compound & system & functional & remark & segregation energy from the film's middle (negative if favorable) [eV per In] \\
\hline
freestanding ZrO$_{2}$ membrane with (001) faces and 6 cation layers, derived from the polar oIII polymorph (Pca2_1) & P ∥ c, 1×2 supercell of area 53 Å², 2 OH⁻/H⁺ adsorbate pairs on the +/− polar faces, 2 In on Zr sites plus 1 V_O, dopants in the first cation layer at the − face & r2SCAN on r2SCAN+rVV10 geometries & the same calculation in r2SCAN+rVV10 missed its lab check; includes a rearrangement of a face with the dopants in the middle & -0.310 \\
freestanding HfO$_{2}$ membrane with (100) faces and 6 cation layers, derived from the polar oIII polymorph (Pca2_1) & polar axis [001], bare (1×2) slab, 2 In on Hf sites and 1 oxygen vacancy per 51 Å², dopants in the 2nd cation layer & r2SCAN on r2SCAN+rVV10 geometries & the same calculation in r2SCAN+rVV10 missed its lab check; the doped film is only metastable with the dopants in the middle; includes a rearrangement of a face with the dopants in the middle & -0.139 \\